| Compound | Space group | Functional | Mean density of states in a window of roughly ±0.2 eV centred on E_F [states/eV per atom] |
|---|---|---|---|
| TiPt2Al5 | I4/mmm | DFT-LDA | 0.312 |